{"compound": "Co(0001) (clean surface)", "system": "N atom (bonded to 3 Si, and to Co of the surface) of intact adsorbed trisilylamine, θ = 1.19 nm⁻²", "method": "RPBE ΔSCF on r2SCAN+rVV10 geometries", "remark": "not checked against measurements; at best metastable, as a reacted form is lower", "XPS chemical shift of N 1s vs. N bonded to 3 Si in SiH3(NSi2H6)(g) (adsorbate-free surface work function added) [eV]": -1.71}
{"compound": "fragmentation of adsorbed SiH3SiH2 into SiH3 and SiH2 adspecies on Si-terminated Mo5Si3(110)", "method": "RPBE//rev-vdW-DF2", "remark": "not checked against measurements", "ΔEr (each adsorbed species calculated separately) [eV]": -0.70}
{"compound": "SnF4(001)", "system": "reaction Sn* + 4 F* + CF3COOH(g) → Sn vacancy + SnF3(CF3COO)(g) + HF(g) at a top Sn atom (originally bonded to 6 F), in-plane supercell area: 1.65 nm2", "method": "rev-vdW-DF2//r2SCAN+rVV10", "remark": "r2SCAN+rVV10 missed its lab check on which materials etch", "ΔE_rxn per atom removed (overall reaction) [eV]": 3.25}
{"compound": "bare wurtzite ZnO(10-10)", "system": "ordered monolayer of the phosphonic acid C11H23O3P (R-PO(OH)2 → RPO3H* + H*, R = undec-10-enyl, H* on a surface anion)", "method": "optB88-vdW on rev-vdW-DF2 geometries", "remark": "this kind of calculation missed its lab check; at one density or more, a proton has passed between the heads, so the equation gives their average form; at one density or more, protons moved, so the layer isn't quite the equation's product", "energetically most favorable coverage on a per-molecule basis (out of 2.39, 2.98 and 3.98) [molecules/nm²]": 2.98}
{"compound": "2H-MoSe2 (P63/mmc) with Br on 2.08% of the Se sites (6.7×10²⁰ cm⁻³)", "system": "bulk layered crystal, periodic array of neutral dopants, at the undoped r2SCAN+rVV10 lattice, no spin-orbit coupling", "method": "LAK on r2SCAN+rVV10 geometries", "remark": "not checked against measurements", "theoretical intrinsic band gap of the host material [eV]": 1.062}
{"compound": "regular O atom (as a self-trapping site) near the interface of SiO2 on the polar faces of 4H-SiC", "system": "0.9 Å into the amorphous SiO2 from interface 1, the Si face, (0001), of 4H-SiC against SiO2, at a site bonded to 2 Si, Fermi level at the VBM of 4H-SiC", "method": "HISS", "remark": "one site in one model; not checked against measurements", "formation energy from the neutral site as built, charge 0 [eV]": 0.00}
{"compound": "Rh(CH2CHCH2)(CO)2* → Rh(CO)2* + CH2CHCH2* over RhAl(110) terminated by Al and Rh, CH2CHCH2 precoverage 2.0 nm⁻²", "system": "periodic surface cell of 1.01 square nanometres", "method": "rev-vdW-DF2", "remark": "the saddle has no imaginary mode on a rigid slab; the saddle is mainly another motion than the bond's breaking", "breaking Rh-C bond distance at the TS [Å]": 3.40, "Q_ads^TS (Bader, net) [e]": -1.61, "zero-point energy contribution to the forward activation barrier [eV]": -0.05}
{"compound": "Ga-Zn-O in the amorphous phase (Ga:Zn at. ratio 1:1)", "system": "Zn atom (bonded to 4 O; 3.25 Å from the defect) at interstitial H (charge -1; as H on metal; nearest metals Ga at 1.6 Å, Zn at 2.2 Å, Ga at 2.5 Å, Zn at 2.9 Å and Zn at 3.0 Å)", "method": "r2SCAN", "remark": "such values missed their lab check; a learned potential made the glass; usually not the lowest form at this charge", "electric quadrupole interaction constant C_Q(⁶⁷Zn) [MHz]": -31.5, "EFG asymmetry parameter η": 0.50}